First-principles data

crystal, system, theory, remark, peak cross-section of the O K-edge absorption (1st of 4 peaks) [Mb], peak cross-section of the O K-edge absorption (2nd of 4 peaks) [Mb], peak cross-section of the O K-edge absorption (3rd of 4 peaks) [Mb], peak cross-section of the O K-edge absorption (4th of 4 peaks) [Mb]
a-InGaZnO4, "O atom (neighbours Zn at 1.93 Å (which has 4 O), Zn at 2.04 Å (5 O), In at 2.12 Å (5 O)), defect-free, quenched sample 3, 1 eV broadening, energy scale calibrated to ZnO's measured peak", r2SCAN with a full core hole, not checked against measurements; a learned potential made the glass, 0.87, 0.73, 0.69, 0.37